DFT results

crystal	case	theory	Hirshfeld spin on N	lowest Hirshfeld spin population among the CH₂ groups	maximum Hirshfeld α − β electron population of any one CH₂ group	Hirshfeld group spin population ρ_spin(OH)
gaseous Hdmae⁺	doublet, cation of: 2-dimethylaminoethanol	ωB97X-D3(BJ)	0.64	0.05	0.06	0.01